am-Al$_2$O$_3$ with a surface OH concentration of 7.2 per nm², F atom (bonded to Al of the surface) of reacted F2 (split into 2 × F (on Al)), areal coverage of 0.90 per square nanometer
functional: PBEsol ΔSCF on r²SCAN+rVV10 geometries
remark: its lab check passed, but had no case like this; one small patch, and a learned potential made the glass; the surface is metastable, as it has a lower form; other products may be lower
fluorine 1s ionisation energy referred to the adsorbate-free surface's vacuum level after calibration against a single measured line: 690.35 eV

SiO$_2$(101) (α-cristobalite, OSiMe3: 2.4 nm⁻², OH: 2.4 nm⁻²), F atom (bonded to C of the surface; accepting an H bond from O) of reacted F2 (split into F (on Si) and CH3F (with CH3 from the slab, with no bond to the surface)), areal coverage of 0.61 per square nanometer
functional: PBEsol ΔSCF on r²SCAN+rVV10 geometries
remark: its lab check passed, but had no case like this; one of several forms of this termination; other products may be lower
fluorine 1s ionisation energy referred to the adsorbate-free surface's vacuum level after calibration against a single measured line: 691.72 eV

amorphous HfO2 with 6.7 OH per nm², F atom (bonded to C; one of 5 alike) of intact adsorbed hexafluoroacetylacetone (enol), coverage 0.84 per nm²
functional: HSE06 ΔSCF on r²SCAN+rVV10 geometries
remark: its lab check passed, but had no case like this; one small patch, and a learned potential made the glass; at best metastable, as a reacted form is lower; a bond of the surface opens
fluorine 1s ionisation energy referred to the adsorbate-free surface's vacuum level after calibration against a single measured line: 693.03 eV